Formula & Symmetry & Functional & net magnetization [Bohr magnetons per atom] \\
\hline
KRuCl6 & R-3 & r2SCAN+rVV10 & 0.0 \\